AcSCl (P2$_{1}$/c, #14); r2SCAN+rVV10; stiffness coefficient c$_{46}$: -2.6 GPa